First-principles data

When glassy Ge34Se30Te23Sb13 is calculated with r2SCAN with HSE06's shift (remark: a learned potential made the glass), the n (λ = 1550 nm) is 3.933.
When glassy S82Ge18 is calculated with DFT (r2SCAN) (remark: a learned potential made the glass), the εs is 5.46.